Calculated properties

| compound | functional | remark | Ti–V pair migration energy along [1-100] (Ru sites) [eV] | Ti–V pair migration energy along [11-2-3] (Ru sites) [eV] |
|---|---|---|---|---|
| Ti diffusion along the (11-22)[1-100] symmetric tilt grain boundary in hcp Ru | RPBE | the same calculation in r2SCAN missed its lab check | 1.89 | 1.34 |